Simulation summary

Q: What does r²SCAN give for neutral Al on the Ga site (Al_Ga) in trigonal GaAl5 [P-3m1, No. 164] (24-atom supercell)?
A: The mean outward shift of the defect site's first shell of neighbours is -0.004 Å and the largest shift of a host atom is 0.009 Å.

Q: What does r2SCAN+D3(BJ) give for a Ta substitutional on Hf (Ta_Hf) (next to 4 S and 2 Se) in monoclinic Hf3TiS7Se [Cm, No. 8] (1 in every 9 substituted)?
A: The lattice constant a is 13.32 Å, the lattice constant b is 3.571 Å, the lattice constant c is 12.36 Å, the mean distance from the doped site to its 6 nearest neighbours is 2.500 Å and the change in volume per atom is -1.287 %.

Q: What does r²SCAN give for neutral Al on the Ru site (Al_Ru) (next to 6 Al, 2 P and 6 Ru) in orthorhombic Ru6Al5P [Immm, No. 71] (24-atom cell, chemical potentials of the pure elements)?
A: The formation energy is -0.08 eV.

Q: What does mBEEF give for KSr2BiO5 [Immm]?
A: The computed band gap is 1.93 eV.

Q: What does MACE-MPA-0 (machine-learned potential) give for triclinic Lu5ScSe4S4 [P1, No. 1]?
A: The bulk modulus is 48 GPa.

Q: What does r²SCAN give for tetragonal YCu2O4 [I4_1/a, No. 88]?
A: The volume is 10.9 Å³ per atom.

Q: What does PBEsol give for rhombohedral CaUO4 [R-3m, No. 166]?
A: The static dielectric constant is 19.0.

Task: estimate the DD-r2SCANH result for a Sn substitutional on Sb (Sn_Sb) in trigonal RaCa2Sb2 [P-3m1, No. 164] (1 in every 12 substituted).
Answer: computed gap between filled and empty levels 1.052 eV, net spin moment of the cell 1 μB and largest spin moment on one atom 0.380 μB

Task: estimate the r2SCAN+SOC result for a neutral Bi-on-Li antisite in LiSn2BiSe4 [P2/m] (32-atom cell, from the pure elements) (remark: doubtful: it includes the strain energy of another functional's geometry).
Answer: formation energy 2.40 eV

Task: estimate the r²SCAN result for a (110)-oriented tetragonal V3PdCu surface [I4mm, No. 107] (t_film = 6.4 Å).
Answer: computed band gap 0.00 eV

Task: estimate the r²SCAN result for the (100) surface of Sc3NiZn2 [Cmmm] (11.6 Å film).
Answer: mean distance to the nearest neighbour 2.719 Å, distance between the film's outermost nuclei 9.542 Å and shortest distance between two atoms 2.564 Å

Task: estimate the HSE06 result for a (101)-oriented tetragonal FeIr3Ga2 surface [P4/mmm, No. 123] (t_film = 8.5 Å).
Answer: computed band gap 0.00 eV